## tetragonal B2 Co1 Fe1 La1 (space group I-4m2, No. 119)
PBEsol results
remark: doubtful: it relaxed to a cell whose proportions differ from the given one's by over 8%
incompressibility: 142 GPa